Computed values

Calculations on cerium hafnium oxide (CeHfO4) (space group P4/mmm) with r2SCAN meta-GGA (remark: doubtful: it includes the strain energy of another functional's geometry) yield an energy of mixing from CeO2 and HfO2 in the Fm-3m structure of 66.35 meV/atom.